Simulation summary

Formula, Space group, System, Functional, Remark, Result
In-Zn-O in the amorphous phase (In:Zn at. ratio 1:1), -, "O atom (of a hydroxyl; neighbours Zn at 1.99 Å (which has 4 O), In at 2.20 Å (6 O), In at 2.27 Å (6 O); H at 1.023 Å; 1.02 Å from the defect) at interstitial H (charge -1; as a hydroxyl; nearest metals Zn at 2.0 Å, In at 2.4 Å, In at 2.7 Å, In at 2.7 Å and In at 3.0 Å)", r2SCAN meta-GGA, "such values missed their lab check; a learned potential made the glass; metals trap two of the electrons, and in HSE06 such forms are almost never as stable as charge +1; the sign means little, as η is near 1", ¹⁷O quadrupolar coupling constant C_Q 3.34 MHz; EFG asymmetry parameter η 0.86
"hydroxylated monoclinic HfO2(-111), with 2.3 terminal OH and 2.3 bridging OH per nm²", -, "N atom (bonded to H, N and C; donating an H bond to O) of intact adsorbed benzotriazole, coverage 0.76 per nm²", PBEsol ΔSCF on r²SCAN+rVV10 geometries, not checked against measurements, "core-level N 1s binding-energy shift (relative to N bonded to H, C and N in gaseous benzotriazole) -1.09 eV"
zinc blende aluminum arsenide, No. 216, "C_Al center, 1E20 defects/cc, defect charge +1, free-carrier scattering off", r²SCAN + T-matrix and Boltzmann transport, this method missed its lab check on dopants that give free carriers; the defect's scattering is probably a little low, κ_lat at 300 K with the defect modeled as a pure force-constant perturbation 50.3 W/m-K
gaseous CuCl, -, 10 Pa in N2 carrier gas at 100 Pa, unimolecular rate theory on ωB97M-V//PBE0-D3(BJ), "this method missed its lab check on main-group rates; the vapour is mostly oligomers, which may decompose faster; faster routes may be missing", "log10(k_max / s⁻¹) for total one-step unimolecular decomposition via monomers at 100 °C, with k_max an upper bound -62.0; log10(k_max / s⁻¹) for total one-step unimolecular decomposition via monomers at 200 °C, with k_max an upper bound -45.8; log10(k_max / s⁻¹) for total one-step unimolecular decomposition via monomers at 300 °C, with k_max an upper bound -35.3; log10(k_max / s⁻¹) for total one-step unimolecular decomposition via monomers at 400 °C, with k_max an upper bound -27.9"
"vacant O site with fluorine introduced, located close to where amorphous Al2O3 meets the (001) face of bixbyite In2O3", -, "in the amorphous Al2O3, 5.2 Å away from interface 1", HISS, one site in one model; shallow levels aren't counted; includes a wider rearrangement of the stack, stable charge state across the band gap of bixbyite In2O3 1 e
amorphous Si3N4 with 4.3 NH2 and 4.3 NH per nm², -, "reaction N-H* + Hf(OtBu)4 → N-Hf(OtBu)3* + tBuOH (Hf(OtBu)4 = tetrakis(tert-butoxo)hafnium) at a full inhibitor layer of butanal (bound by butanal → C4H8O*; 0.9 per nm²), 1.16 nm² cell", r²SCAN+rVV10, an unconfirmed saddle; one patch of a glass that a learned potential made; the slab has a lower form, atoms-in-molecules (AIM) charge of the reacting N atom at the transition state -1.74 e; atoms-in-molecules (AIM) charge of the reacting H atom at the transition state 0.54 e; atoms-in-molecules (AIM) charge of the reacting Hf atom at the transition state 2.68 e; atoms-in-molecules (AIM) charge of the reacting O atom at the transition state -1.22 e
CH3C* + O* → CH2C* + OH* step on the (111) surface of Rh, -, -, harmonic transition-state theory on RPBE//rev-vdW-DF2, -, "lg(kf/s⁻¹) at 200 °C, site-normalised, unit coverages -2.6; lg(kf/s⁻¹) at 300 °C, site-normalised, unit coverages 0.1; lg(kf/s⁻¹) at 400 °C, site-normalised, unit coverages 2.0; log10 kb (s⁻¹ per site, unit coverages) at 300 °C 6.3"
interstitial O in amorphous In-Zn oxide (In:Zn = 2:1), -, "charge 0, as a peroxide ion, with O bonded to In at 2.17 Å, In at 2.18 Å, and O bonded to In at 2.14 Å, In at 2.26 Å", r2SCAN meta-GGA, a learned potential made the glass, "length of the O-O bond 1.473 Å; ω_max of the defect (harmonic, host fixed) 896 1/cm; mean Bader atomic charge QB of the specified O atoms -0.70 e"
germanium, No. 194, "prismatic-plane stacking fault on (11-20), fault vector 1/2[1-101]", r2SCAN meta-GGA, -, dilatation normal to the fault plane 0.207 Å
low-density non-crystalline InGaZnO4 (mass density 5.24 g/cm³), -, "O atom (bonded to 1 Ga and 2 Zn; 3.13 Å from the defect) at an O vacancy (charge 0; the missing O was bonded to 1 In, 1 Ga and 1 Zn; nearest metals In at 1.4 Å, Ga at 1.4 Å, Zn at 2.6 Å, Zn at 3.4 Å and Zn at 3.5 Å)", r2SCAN meta-GGA, such values missed their lab check; a learned potential made the glass, ¹⁷O quadrupolar coupling constant C_Q 4.75 MHz; EFG asymmetry parameter η 0.52
"single adsorbed B atom on Si-terminated PtSi(011), cell axes ordered b < a < c", -, -, rev-vdW-DF2, -, shortest adsorbate-to-substrate B–Si bond distance 1.92 Å; shortest adsorbate-to-substrate B–Pt bond distance 2.26 Å
bare Ru(0001), -, "bis(ethylcyclopentadienyl)ruthenium adsorbed on a full inhibitor layer of pyridine (bound by pyridine → pyridine*; 2.5 per nm²), 1.57 nm² cell", r²SCAN+rVV10, -, "shortest H···H distance between the molecule and an inhibitor 2.03 Å; z(Ru, precursor) − z(top heavy atom, undisturbed layer) 3.8 Å; Bader charge of the adsorbate 0.00 e"
non-crystalline In–Ga–Zn oxide with [In]:[Ga]:[Zn] = 1:1:2, -, "Ga atom (bonded to 5 O at 1.93 to 1.99 Å), pristine structure from quench run 6", r2SCAN meta-GGA, such values missed their lab check; a learned potential made the glass, ⁷¹Ga C_Q 11.2 MHz; EFG asymmetry parameter η 0.88
sinoite (disilicon dinitride oxide), -, "V_Si center, charge -1, spin 1/2, about C1 symmetry, nucleus: Si with 2 O at 1.66 to 1.81 Å and 3 N at 1.81 to 2.01 Å, part of the defect, 3.55 Å from the atom with the most spin", r²SCAN on HSE06 geometries, this charge is never the stable one; the isotropic part lacks core polarization, isotropic hyperfine constant a(²⁹Si) 0.57 MHz; ²⁹Si anisotropic hyperfine parameter b (with A∥ = a + 2b) -0.30 MHz
gas-phase dissociative electron attachment e⁻ + AlMe2Cl → AlMe2 + Cl⁻, -, -, CCSD(T)//ωB97X-D3(BJ), not checked against measurements, thermochemical onset at 0 K 1.76 eV
gaseous Si(NMe2)2(OEt), -, name: bis(dimethylamido)(ethoxo)silicon, binary-encounter-Bethe (BEB) theory on Hartree-Fock orbitals with an ωB97M-V threshold, not checked against measurements, maximum total electron-impact ionization cross section 25.0 Å²; electron energy at which the ionization cross section peaks 77 eV
wurtzite GaN with 12.5% Li and 12.5% P on the cation sublattice, -, "fully relaxed Ga36Li6P6N48 supercell, one special quasi-random structure", DFT (PBEsol), the same calculation in r2SCAN+rVV10 missed its lab check, high-frequency dielectric constant perpendicular to the c axis 5.77; ε∞ parallel to c 5.97
clean Si(111)-2×2 with adatoms, -, "band of the antisymmetric B-H stretch of BH3 bonded to Si (2 modes per cell) at the reacting site after the step B2H6(g) → BH3* + BH3(g) (at an adatom and the nearest rest atom (bare Si and bare Si)), lateral cell size 1.5 nm²", rev-vdW-DF2, not checked against measurements; the product may have lower forms, "integrated IR absorption intensity per cell, polarised along the surface normal 0.0 km/mol"
amorphous In-Ga-Zn oxide (In:Ga:Zn = 4:2:3), -, "Zn atom (bonded to 5 O; 3.40 Å from the defect) at an O vacancy (charge +2; the missing O was bonded to 2 In and 1 Ga; nearest metals In at 2.3 Å, In at 2.3 Å, Ga at 2.4 Å, Zn at 2.6 Å and Zn at 3.4 Å)", HSE06 on r²SCAN geometries, such values missed their lab check; a learned potential made the glass, electric quadrupole interaction constant C_Q(⁶⁷Zn) 13.0 MHz
gas-phase reaction AsH3 + H2O → AsH2(OH) + H2, -, -, transition-state theory on CCSD(T)//PBE0-D3(BJ), not checked against measurements; the barrier from the reactants' complex may be much higher, log10 of the pseudo-first-order rate coefficient (s⁻¹) at 200 °C under 100 Pa of the co-reactant -25.6; log10 of the pseudo-first-order rate coefficient (s⁻¹) at 300 °C under 100 Pa of the co-reactant -20.5; log10 of the pseudo-first-order rate coefficient (s⁻¹) at 400 °C under 100 Pa of the co-reactant -16.9
nickel monosilicide, No. 62, "interstitial aluminum (Al_i) diffusion, lattice parameters b < a < c", r2SCAN meta-GGA, -, Bader charge of Al in the lowest-energy configuration 2.12 e; magnetic moment of Al in the lowest-energy state 0.0 μ_B; ΔV_rel (ground state) 20.4 Å3; nearest aluminum-nickel separation in the lowest-energy state 2.37 Å; nearest aluminum-silicon separation in the lowest-energy state 2.45 Å
gas-phase dissociative electron attachment e⁻ + ZnMe(NiPr2) → Zn(NiPr2)⁻ + CH3, -, -, r²SCAN-D4//ωB97X-D3(BJ), not checked against measurements, thermochemical onset at 0 K 1.82 eV
an isolated pair of neutral P and Kr atoms, -, lowest electronic state found, scalar-relativistic r²SCAN, -, highest occupied molecular orbital energy at a separation of 1.8 Å -3.86 eV; highest occupied molecular orbital energy at a separation of 2 Å -4.02 eV; highest occupied molecular orbital energy at a separation of 2.2 Å -4.17 eV; highest occupied molecular orbital energy at a separation of 2.4 Å -4.39 eV; highest occupied molecular orbital energy at a separation of 2.6 Å -5.10 eV; highest occupied molecular orbital energy at a separation of 2.8 Å -5.63 eV
carbon at the coincidence-lattice interface between Mo(110) and the N-terminated (000-1) face of wurtzite-structure AlN, -, "solute coverage 1 atom per 0.84 nm², 6:5 coincidence cell, 19.5° rotation, AlN strained 1.4% and -0.6%", r2SCAN meta-GGA, "not checked against measurements; an idealized interface, with no sites tried inside the AlN; includes a transfer of charge that parted faces wouldn't have", "EFS^seg, bulk Mo interstitial site to AlN fracture surface (negative if bound) -2.77 eV"